| Formula | Case | Theory | Remark | Result |
|---|---|---|---|---|
| methylated amorphous SiO2 (a model of SiOCH), with 2.8 Si-CH3 and 1.4 OH per nm² | bis(acetylacetonato)dicarbonylruthenium adsorbed, 1.45 nm² cell, gas at 10 Pa | transition-state theory on ωB97M-V//r2SCAN+rVV10 | not checked against measurements; one patch of a glass that a learned potential made; the slab may have a lower form | log10 of the fractional coverage of physisorbed or chemisorbed intact molecules in equilibrium with the gas at 250 °C, not counting reactions -5.3 |
| amorphous Si3N4 with 4.3×10¹⁴ cm⁻² NH2 and 4.3×10¹⁴ cm⁻² NH | reaction N-H* + Hf(OtBu)4 → N-Hf(OtBu)3* + tBuOH (Hf(OtBu)4 = tetrakis(tert-butoxo)hafnium) at a full inhibitor layer of acetic acid (bound by AcOH + NH2* → C2H3O2* + NH3; 4.3 per nm²), 1.16 nm² cell, gas at 10 Pa | transition-state theory on HSE06-D3(BJ)//r2SCAN+rVV10 | not checked against measurements; crowded by its periodic images; from a constrained structure, not a true saddle; its edge-sharing tetrahedra may be unusually reactive; one patch of a glass that a learned potential made; the slab has a lower form; with estimated vibrations | log10(net TOF / s⁻¹) at 150 °C, without competing reactions -28.9; log10(net TOF / s⁻¹) at 250 °C, without competing reactions -24.7; log10(net TOF / s⁻¹) at 350 °C, without competing reactions -21.9 |
| elementary step CH2C* + * → CHC* + H* on Ru(0001) | - | r2SCAN+rVV10//rev-vdW-DF2 | the same calculation in rev-vdW-DF2 missed its lab check | activation energy (E_a) relative to the adsorbed reactant state 0.77 eV |
| O interstitial near the Si(001) interface with Si4O5N2 | 5.0 Å into the amorphous Si4O5N2 from interface 2, bonded to 1 N + 1 Si at charge 0, bonded to 2 Si at charge -2 | r2SCAN | one site in one model; not converged with the cell's size; its depth differs with its charge; the same calculation in HSE06 missed its lab check | effective electron correlation energy, U_eff, of the defect in charge state -1 0.06 eV |
| structural model 2 of SiO2 on (001)-oriented Si | Si atom (bonded to 1 O at 1.69 Å and 3 Si at 2.35 to 2.45 Å; 1.7 Å from the defect's centre; 2.6 Å into the Si from the interface) at a regular Si-Si bond with added S (charge 0; 1.6 Å into the Si from the interface) in a stack | HSE06 ΔSCF | atoms' shifts narrowly missed their lab check; one small model of the interface; the passivant doesn't stay bonded at the defect; the named bond stays whole, and another breaks; the frozen core made Si's shifts 12% too large in test molecules | Si 2p binding energy shift with respect to the same atom without the defect 0.00 eV |
| slab model of the tetragonal HfO2 (100) surface (P42/nmc, free-standing, 8 cation layers) | indexed on a 3.6 × 3.6 × 5.2 Å cell, with 1 HF taken up on each face per 37 Å² cell | r2SCAN+rVV10 | not checked against measurements; it may have no barrier to the lower form; sensitive to the arrangement of H; only metastable; the k-mesh can miss a band edge | EA (bulk band edge, mean of both faces) 2.46 eV |
| antiparallel bilayer PtS2 with AbC AcB stacking | sites lettered from the bottom, anions in capitals, doped by two symmetric gates, carriers at 300 K, atoms held fixed | LDA | not checked against measurements; rough if the carriers fill a light pocket | Fermi level measured upward from the valence band edge for a 2D hole concentration of 3×10¹³ cm⁻² 14 meV; Fermi level measured upward from the valence band edge for a 2D hole concentration of 1×10¹³ cm⁻² 48 meV; Fermi level measured upward from the valence band edge for a 2D hole concentration of 0.3×10¹³ cm⁻² 81 meV; Fermi energy measured from the conduction band edge at a sheet electron density of 0.3×10¹³ cm⁻² -59 meV; Fermi energy measured from the conduction band edge at a sheet electron density of 1×10¹³ cm⁻² -24 meV; Fermi energy measured from the conduction band edge at a sheet electron density of 3×10¹³ cm⁻² 14 meV |
| *Ru(PF3)2 → *Ru(PF3) + *PF3 on the Al-terminated (100) facet of RuAl | - | rev-vdW-DF2 | this method missed its lab check | activation energy (E_a) relative to the adsorbed reactant state 1.96 eV |